InGaZnO4 (#10), complex formed by a Sn-for-In substitution and a Zn antisite on the Ga site, Ga and Zn ordered in rows, charge +1, spin 1/2, on the In site with 6 O at a mean 2.19 Å, about Cs symmetry, nucleus: O with 1 Ga at 1.94 Å and 2 Zn at 2.06 to 2.07 Å, with the most spin
functional: HSE06 hybrid DFT
principal ¹⁷O hyperfine value (smallest in size): 67.2 MHz
principal ¹⁷O hyperfine value (middle in size): 67.5 MHz
principal ¹⁷O hyperfine value (largest in size): -295 MHz
core-polarization part of the isotropic ¹⁷O hyperfine coupling: 104 MHz

Si2N2O (Cmc21), Cu on Si's site, charge -1, spin 1, about C1 symmetry, nucleus: O with 1 Si at 1.59 Å and 1 Cu at 1.82 Å, 1.82 Å from the atom with the most spin
functional: HSE06 hybrid DFT
principal ¹⁷O hyperfine value (smallest in size): -12.6 MHz
principal ¹⁷O hyperfine value (middle in size): -22.0 MHz
principal ¹⁷O hyperfine value (largest in size): -35.5 MHz
core-polarization part of the isotropic ¹⁷O hyperfine coupling: 8.30 MHz

α-quartz SiO2 (#154), complex formed by an As-for-Si substitution and an O monovacancy, charge 0, spin 1/2, about C1 symmetry, nucleus: O with 1 Si at 1.60 Å and 1 As at 1.78 Å, 4.56 Å from the atom with the most spin
functional: HSE06 hybrid DFT
principal ¹⁷O hyperfine value (smallest in size): -83.3 MHz
principal ¹⁷O hyperfine value (middle in size): -83.5 MHz
principal ¹⁷O hyperfine value (largest in size): -119 MHz
core-polarization part of the isotropic ¹⁷O hyperfine coupling: 8.26 MHz

monoclinic ZrO2, Fe-for-Zr substitution, charge 0, spin 2, about C1 symmetry, nucleus: O with 3 Zr at 2.10 to 2.20 Å and 1 Fe at 2.31 Å, 2.31 Å from the atom with the most spin
functional: HSE06 hybrid DFT
remark: the ground state is unsure
principal ¹⁷O hyperfine value (smallest in size): -6.70 MHz
principal ¹⁷O hyperfine value (middle in size): -6.97 MHz
principal ¹⁷O hyperfine value (largest in size): -15.2 MHz
core-polarization part of the isotropic ¹⁷O hyperfine coupling: 1.72 MHz

wurtzite ZnO (#186), complex formed by a N-for-O substitution and a Zn monovacancy, charge -2, spin 1/2, about Cs symmetry, nucleus: O with 4 Zn at 1.95 to 1.99 Å, 3.26 Å from the atom with the most spin, mean of 2 alike
functional: HSE06 hybrid DFT
principal ¹⁷O hyperfine value (smallest in size): 2.11 MHz
principal ¹⁷O hyperfine value (middle in size): 2.53 MHz
principal ¹⁷O hyperfine value (largest in size): 2.62 MHz
core-polarization part of the isotropic ¹⁷O hyperfine coupling: -0.13 MHz

α-Al2O3 (#167), Ga-for-Al substitution, charge -1, spin 1/2, about C3 symmetry, nucleus: O with 4 Al at 1.82 to 2.03 Å, 4.2 Å from the atom with the most spin, mean of 3 alike
functional: HSE06 hybrid DFT
remark: this charge is never the stable one
principal ¹⁷O hyperfine value (smallest in size): -9.22 MHz
principal ¹⁷O hyperfine value (middle in size): -9.26 MHz
principal ¹⁷O hyperfine value (largest in size): -11.2 MHz
core-polarization part of the isotropic ¹⁷O hyperfine coupling: 0.25 MHz

c-In2O3, In monovacancy, charge +1, spin 1, on the In site with 6 O at a mean 2.19 Å, about C1 symmetry, nucleus: O with 1 O at 1.31 Å and 1 In at 2.47 Å, 3.66 Å from the atom with the most spin, mean of 2 alike
functional: HSE06 hybrid DFT
remark: a lower, rearranged state exists; the state is in doubt
principal ¹⁷O hyperfine value (smallest in size): 16.5 MHz
principal ¹⁷O hyperfine value (middle in size): 19.3 MHz
principal ¹⁷O hyperfine value (largest in size): -108 MHz
core-polarization part of the isotropic ¹⁷O hyperfine coupling: 35.0 MHz

monoclinic HfO2, Fe-for-Hf substitution, charge +1, spin 5/2, about C1 symmetry, nucleus: O with 1 Fe at 1.80 Å and 2 Hf at 2.15 to 2.19 Å, 1.8 Å from the atom with the most spin
functional: HSE06 hybrid DFT
principal ¹⁷O hyperfine value (smallest in size): 1.27 MHz
principal ¹⁷O hyperfine value (middle in size): -6.01 MHz
principal ¹⁷O hyperfine value (largest in size): -14.8 MHz
core-polarization part of the isotropic ¹⁷O hyperfine coupling: 3.30 MHz

hexagonal La2O3 (P-3m1), vacancy of O, charge +1, spin 1/2, on the O site with 6 La at a mean 2.73 Å, about D3d symmetry, nucleus: O with 4 La at 2.37 to 2.40 Å, 2.4 Å from the atom with the most spin, mean of 6 alike
functional: HSE06 hybrid DFT
principal ¹⁷O hyperfine value (smallest in size): -0.80 MHz
principal ¹⁷O hyperfine value (middle in size): -1.01 MHz
principal ¹⁷O hyperfine value (largest in size): -1.73 MHz
core-polarization part of the isotropic ¹⁷O hyperfine coupling: 0.19 MHz

anatase TiO2, Cu-for-Ti substitution, charge +2, spin 5/2, about Cs symmetry, nucleus: O with 1 Cu at 2.01 Å and 2 Ti at 2.08 to 2.16 Å, 2.01 Å from the atom with the most spin, mean of 2 alike
functional: HSE06 hybrid DFT
remark: a lower, rearranged state exists
principal ¹⁷O hyperfine value (smallest in size): -3.57 MHz
principal ¹⁷O hyperfine value (middle in size): 14.1 MHz
principal ¹⁷O hyperfine value (largest in size): -65.0 MHz
core-polarization part of the isotropic ¹⁷O hyperfine coupling: 27.4 MHz

diamond cubic Si, complex formed by substitutional In and O at an interstitial site, charge 0, spin 1/2, about Cs symmetry, nucleus: O with 2 Si at 1.62 to 1.64 Å, part of the defect, 1.62 Å from the atom with the most spin
functional: HSE06 hybrid DFT
principal ¹⁷O hyperfine value (smallest in size): -29.4 MHz
principal ¹⁷O hyperfine value (middle in size): -30.0 MHz
principal ¹⁷O hyperfine value (largest in size): -53.6 MHz
core-polarization part of the isotropic ¹⁷O hyperfine coupling: 6.13 MHz

MgO (Fm-3m), vacancy of Mg next to a vacancy of O, charge -1, spin 1/2, about C4v symmetry, nucleus: O with 6 Mg at 2.09 to 2.11 Å, 6.33 Å from the atom with the most spin, mean of 4 alike
functional: HSE06 hybrid DFT
principal ¹⁷O hyperfine value (smallest in size): -1.16 MHz
principal ¹⁷O hyperfine value (middle in size): -1.19 MHz
principal ¹⁷O hyperfine value (largest in size): -1.53 MHz
core-polarization part of the isotropic ¹⁷O hyperfine coupling: 0.03 MHz

quartz-type GeO2, oxygen divacancy, charge -1, spin 1/2, about C2 symmetry, nucleus: O with 2 Ge at 1.72 to 1.81 Å, 4.15 Å from the atom with the most spin, mean of 2 alike
functional: HSE06 hybrid DFT
principal ¹⁷O hyperfine value (smallest in size): -27.8 MHz
principal ¹⁷O hyperfine value (middle in size): -28.5 MHz
principal ¹⁷O hyperfine value (largest in size): -53.5 MHz
core-polarization part of the isotropic ¹⁷O hyperfine coupling: 6.44 MHz

HfSiO4 (I41/amd), vacancy of Si, charge -2, spin 1, about C2 symmetry, nucleus: O with 2 Hf at 1.93 to 1.98 Å, 2.58 Å from the atom with the most spin, mean of 2 alike
functional: HSE06 hybrid DFT
remark: this charge is never the stable one
principal ¹⁷O hyperfine value (smallest in size): -4.49 MHz
principal ¹⁷O hyperfine value (middle in size): -6.44 MHz
principal ¹⁷O hyperfine value (largest in size): -11.8 MHz
core-polarization part of the isotropic ¹⁷O hyperfine coupling: 2.30 MHz

HfZrO4 (Pc), vacancy of Hf, polar orthorhombic phase, Hf and Zr in alternate (001) planes, charge -3, spin 1/2, about C1 symmetry, nucleus: O with 2 Zr at 2.15 to 2.31 Å, 2 Hf at 2.16 to 2.26 Å and 1 O at 2.20 Å, 2.2 Å from the atom with the most spin
functional: HSE06 hybrid DFT
remark: this charge is never the stable one
principal ¹⁷O hyperfine value (smallest in size): -25.5 MHz
principal ¹⁷O hyperfine value (middle in size): -25.6 MHz
principal ¹⁷O hyperfine value (largest in size): -114 MHz
core-polarization part of the isotropic ¹⁷O hyperfine coupling: 24.6 MHz